Simulation summary

LDA predicts that a neutral vacant S site in cubic NpS [Pm-3m, no. 221] (32-atom cell, Np-rich) (remark: doubtful: it includes the strain energy of another functional's geometry) has a formation energy of 2.43 eV.
vdW-DF-C09 gives MgLa2HfO6 [R-3] (remark: doubtful: it includes the strain energy of another functional's geometry) a formation energy of -3.65 eV per atom.
r2SCAN predicts that K substituting for Sr in SrMgPdZn [R3m] (1 in 13) has a substitution energy of 1.16 eV.
HSE06 predicts that a (110)-oriented slab of RuPtP (about 8 Å thick, with Ir for the outermost Pt) has a computed band gap of 0.00 eV.
SG4 predicts that the (100) surface plane of tetragonal SrMg2PtGe [I4mm, no. 107] (6.6 Å film) has a density of states within about 0.2 eV of the Fermi level of 0.540 states/eV per atom.
rVV10 predicts that a two-dimensional (2D) nanosheet of monoclinic ZrVSnSe6 [Cm, no. 8] (1 layer) has a computed band gap of 0.00 eV.
HSE06 gives the (100) surface plane of monoclinic Zr3Ta2C5 [C2/m, no. 12] (4.7 Å film) a density of states within about 0.2 eV of the Fermi level of 0.695 states/eV per atom.
HSEsol predicts that V substituting for Zr in Zr3Mo3N4 [R32] (1 in 12) has a density of states within about 0.4 eV of the Fermi level of 0.376 states/eV per atom.
PBEsol predicts that the (110) surface plane of monoclinic Sr4Cu2Al3 [C2/m, no. 12] (15.5 Å film) has a work function of 2.65 eV.
r2SCAN predicts that the (11-20) surface plane of trigonal CaAg2Se2 [P-3m1, no. 164] (6.4 Å film) has an electron affinity of 3.48 eV.
MS1 gives the (010) surface of ScAu5 [C2/m] (8.1 Å film) a work function of 4.52 eV.
HSE06 predicts that a neutral Xe interstitial in YScCSe [R3m] (64-atom cell) has a computed widest gap near the Fermi level of 0.690 eV and a computed gap between filled and empty levels of 0.000 eV.
r2SCAN+rVV10 gives a two-dimensional (2D) nanosheet of monoclinic W2SeTe3 [Pm, no. 6] (4 layers) (remark: doubtful) a work function of 4.49 eV.
r2SCAN predicts that a neutral vacant Ni site in tetragonal CoNi2Zn [I4/mmm, no. 139] (32-atom cell) has a density of states within about 0.4 eV of the Fermi level of 0.752 states/eV per atom, a spin polarisation near the Fermi level of -60.24 %, a net spin moment of the cell of 21.3 μB and a largest spin moment on one atom of 1.921 μB.
PBEsol predicts that a neutral La-on-Pt antisite (site 4 of 4) in CaLa3Pt8 [R3m] (48-atom cell) has a density of states within about 0.4 eV of the Fermi level of 0.512 states/eV per atom.
HSE06 predicts that the (11-20) surface plane of rhombohedral Sc2In3N5 [R3m, no. 160] (5.2 Å film) has an ionization potential of 4.95 eV.